DFT results

| Formula | Case | Method | Remark | ⟨ICOHP⟩ of intact Si–Si back bonds, before modification, surface Si sites taking up 1 added H [eV] | Mean ICOHP per intact Si–Si back bond in the modified surface, surface Si carrying 1 added H [eV] |
|---|---|---|---|---|---|
| initially bare Si(111)-(2×2) adatom–rest-atom surface after adsorption of 7.8 HCl per nm² | 1.53 nm² supercell | r2SCAN+rVV10 | a rebuilt layer, which a real surface needn't reach; from a provisional projection | -5.19 | -5.57 |